Computed values

[HSE06 hybrid DFT] Al2Hf2O7 (C2/m, #12): theoretical band gap E_g = 5.39 eV
[DFT (PBEsol)] SnGeSi4 (P3m1, #156): volume per atom = 22.6 Å³/atom